Simulation summary

YIn2Bi (#123) | r2SCAN+rVV10 | distance between nearest indium atoms 3.29 angstrom | Y–Bi nearest-neighbor distance 3.29 angstrom
RbHoSe2 (#166) | r2SCAN+rVV10 | Ho–Se nearest-neighbor distance 2.86 angstrom | Rb–Se nearest-neighbor distance 3.40 angstrom
Au4Ga3Sn3 (P3m1) | r²SCAN | Au–Ga nearest-neighbor distance 2.57 angstrom | Au–Sn nearest-neighbor distance 2.72 angstrom
Rb3Ce2PuS6 (C2/m) | r2SCAN+rVV10 | Pu–S nearest-neighbor distance 2.83 angstrom | Ce–S nearest-neighbor distance 2.87 angstrom | Rb–S nearest-neighbor distance 3.33 angstrom
K3USn2S6 (#12) | r2SCAN+rVV10 | U–S nearest-neighbor distance 2.65 angstrom | Sn–S nearest-neighbor distance 2.88 angstrom | K–S nearest-neighbor distance 3.13 angstrom
AgIrCl6 (C2) | r2SCAN+rVV10 | Ir–Cl nearest-neighbor distance 2.31 angstrom | Ag–Cl nearest-neighbor distance 2.56 angstrom
RbNaBeBr4 (#11) | r2SCAN+rVV10 | Be–Br nearest-neighbor distance 2.16 angstrom | Na–Br nearest-neighbor distance 2.89 angstrom | Rb–Br nearest-neighbor distance 3.33 angstrom
K3Mo2O7Br (#194) | r²SCAN | Mo–O nearest-neighbor distance 1.74 angstrom | K–O nearest-neighbor distance 2.76 angstrom | K–Br nearest-neighbor distance 3.27 angstrom
Ti2N2S (#164) | r²SCAN | Ti–N nearest-neighbor distance 1.99 angstrom | Ti–S nearest-neighbor distance 2.69 angstrom
MnPd9Cu2 (#123) | r²SCAN | Pd–Cu nearest-neighbor distance 2.70 angstrom | distance between nearest palladium atoms 2.71 angstrom | Mn–Pd nearest-neighbor distance 2.73 angstrom
C14H26CoO20S2 (#2) | r2SCAN+U+rVV10 | H–O nearest-neighbor distance 0.97 angstrom | H–C nearest-neighbor distance 1.08 angstrom | C–O nearest-neighbor distance 1.24 angstrom | distance between nearest carbon atoms 1.38 angstrom | O–S nearest-neighbor distance 1.46 angstrom | Co–O nearest-neighbor distance 2.08 angstrom
BaCeNiS3 (#63) | r²SCAN | Ni–S nearest-neighbor distance 2.29 angstrom | Ce–S nearest-neighbor distance 2.72 angstrom | Ba–S nearest-neighbor distance 3.14 angstrom
SrErF5 (#15) | r²SCAN | Er–F nearest-neighbor distance 2.21 angstrom | Sr–F nearest-neighbor distance 2.53 angstrom
Ni2S3 (R-3) | r²SCAN | Ni–S nearest-neighbor distance 2.27 angstrom
In2GeSe (I-42d) | r2SCAN+rVV10 | In–Ge nearest-neighbor distance 2.59 angstrom | In–Se nearest-neighbor distance 2.74 angstrom
TlCuGa2Br8 (P-3) | r2SCAN+rVV10 | Ga–Br nearest-neighbor distance 2.33 angstrom | Cu–Br nearest-neighbor distance 2.64 angstrom | Tl–Br nearest-neighbor distance 3.71 angstrom
ScB4 (#127) | r²SCAN | distance between nearest boron atoms 1.58 angstrom | Sc–B nearest-neighbor distance 2.66 angstrom
CsNdMgTe3 (#63) | r2SCAN+rVV10 | Mg–Te nearest-neighbor distance 2.76 angstrom | Nd–Te nearest-neighbor distance 3.19 angstrom | Cs–Te nearest-neighbor distance 3.82 angstrom
NdAg2Si2 (#139) | r²SCAN | distance between nearest silicon atoms 2.32 angstrom | Ag–Si nearest-neighbor distance 2.60 angstrom | Nd–Si nearest-neighbor distance 3.21 angstrom
C11H10Cl2N2O9 (#18) | r2SCAN+rVV10 | H–N nearest-neighbor distance 1.02 angstrom | C–H nearest-neighbor distance 1.08 angstrom | C–O nearest-neighbor distance 1.22 angstrom | distance between nearest carbon atoms 1.38 angstrom | O–Cl nearest-neighbor distance 1.45 angstrom
K3Nb8O21 (P63/mcm) | r²SCAN | Nb–O nearest-neighbor distance 1.91 angstrom | K–O nearest-neighbor distance 2.83 angstrom
ZnCoGe2O6 (#2) | r2SCAN+U | Ge–O nearest-neighbor distance 1.72 angstrom | Zn–O nearest-neighbor distance 1.98 angstrom | Co–O nearest-neighbor distance 2.07 angstrom
LaInGe (#63) | r²SCAN | In–Ge nearest-neighbor distance 2.71 angstrom | La–Ge nearest-neighbor distance 3.05 angstrom
AgSnH2F8 (#2) | r2SCAN+rVV10 | H–F nearest-neighbor distance 1.01 angstrom | Sn–F nearest-neighbor distance 1.90 angstrom | Ag–F nearest-neighbor distance 2.07 angstrom